Compound, Space group, System, Method, Relative change in the (001) interplanar spacing [%]
WPd₃Cu₂ intermetallic, P4/mmm, under biaxial strain of +1% in the (001) plane, r²SCAN, -1.590